First-principles data

Within r2SCAN meta-GGA, orthorhombic AgZn₅ (Cmmm) is found to have a volume of 15 Å³ per atom. Ni2CuAl (P4/mmm) was studied in r2SCAN meta-GGA (remark: without LO-TO splitting), where its top optical phonon equals 332 cm⁻¹. hexagonal Ag₃Ge (P6₃/mmc) was studied in DFT (PBEsol), where its volume equals 17 Å³ per atom. tetragonal Pt₅Ni (P4/mmm) (spins ferromagnetic) was studied in DFT (PBEsol), where its density of states within about 0.4 eV of the Fermi level equals 1.532 states/eV per atom, its spin polarisation near the Fermi level equals -9.25 % and its largest spin moment on one atom equals 0.540 μB. Within MS-PBEl, RuAg2Cu3 (P3m1) is found to have a net moment of 0.1 μB per atom. Within PET-OMat-S (machine-learned potential), orthorhombic FeCo₇ (Cmmm) (remark: without LO-TO splitting) is found to have a top optical phonon of 262 cm⁻¹. Within DFT (PBEsol), IrAl7 (Fm-3m) is found to have a density of states within about 0.2 eV of the Fermi level of 0.396 states/eV per atom. Within GFN1-xTB (tight binding), orthorhombic Si₄Ge₃Sn (Pmm2) (+3% biaxial strain in the (010) plane) (remark: without LO-TO splitting) is found to have a top optical phonon of 340 cm⁻¹. Within MS-PBEl, orthorhombic SrCaY₄O₈ (Amm2) is found to have a computed smallest direct gap of 3.617 eV. Within r²SCAN+D3(BJ), trigonal Zr₃S₃Se₂Te (P3m1) (remark: doubtful: so small a gap may close between the k-points) is found to have a computed band gap of 0.1 eV. triclinic LiAg₃C₄N₄S₄ (P1) was studied in DFT (PBEsol), where its volume equals 17 Å³ per atom. orthorhombic Ti₃In₅ (Cmmm) was studied in r2SCAN meta-GGA, where its bulk modulus equals 93 GPa. Within DFT (PBEsol), cubic Rb₂MoBr₆ (Fm-3m) is found to have a density of 4.417 g/cm³, a mean distance to the nearest neighbour of 2.781 Å, a lattice constant a of 10.39 Å and a mean distance from the Mo site to its 6 nearest neighbours of 2.525 Å. In the lab, it shows a = 10.5 Å (cubic). rhombohedral Pb₂CdSnS₄ (R3m) (on the lattice of Pb2CdSnSe4) was studied in r2SCAN meta-GGA, where its computed smallest direct gap equals 1.271 eV. Within DFT (PBEsol), Ba2Zn2In (C2/c) is found to have a bulk modulus of 31 GPa. orthorhombic TlPbI₂Br (Pmmm) (at 1 GPa) was studied in HSE06@PBE, where its computed smallest direct gap equals 1.844 eV. D03 triiron aluminide (-0.75% uniaxial strain along [110]) was studied in DFT (PBEsol), where its density of states within about 0.2 eV of the Fermi level equals 0.893 states/eV per atom, its mean Fermi velocity equals 2.374 10⁵ m/s, its spin polarisation near the Fermi level equals -34.81 %, its largest spin moment on one atom equals 2.302 μB, its magnetocrystalline anisotropy (positive for an easy axis) equals -0.007 meV/atom and its magnetocrystalline anisotropy per volume (positive for an easy axis) equals -0.095 MJ/m³. In experiments on unstrained Fe3Al (D03, Fm-3m), the ordered moment is 2.14 μB (for Fe, the other Fe site, not Fe1). In experiments on unstrained Fe3Al (Fe3Al-type ordered, Fm-3m), the magnetic anisotropy constant is -0.019 MJ/m³ (80 K, K1, annealed, ordered). rhombohedral Ca₂IrZnO₆ (R3) was studied in MACE-MPA-0 (machine-learned potential), where its lowest optical phonon at the zone centre (negative if imaginary) equals 109.4 cm⁻¹. PbZrO3 (Amm2) was studied in r2SCAN meta-GGA, where its hole mass (harmonic mean over directions) equals 0.612 m_e. rhombohedral NbSn₂S₆ (R-3) was studied in HSE06+D3(BJ), where its volume equals 21 Å³ per atom. Within r2SCAN meta-GGA, orthorhombic TaNb₅P₆ (Amm2) (-3% biaxial strain in the (100) plane) is found to have a lattice constant a of 6.787 Å, a lattice constant b of 3.228 Å, a lattice constant c of 16.80 Å, a density of 7.502 g/cm³, a mean distance to the nearest neighbour of 2.520 Å and a shortest distance from Nb to its first shell of neighbours of 2.521 Å. Within DFT (PBEsol), Co8Fe4AlSi3 (Pm-3m) (+3% biaxial strain in the (001) plane) is found to have a computed band gap of 0.0 eV. Within DFT (PBEsol), hexagonal Zr₄PbC₂Se (P-6m2) is found to have an energy of formation of -1.1 eV per atom. Zr4S5Se2Te (P3m1) (at 4 GPa) was studied in r²SCAN+D3(BJ) (remark: doubtful: the average over energy may be far from the value at the Fermi level itself, and can even change the other way), where its density of states within about 0.4 eV of the Fermi level equals 0.371 states/eV per atom.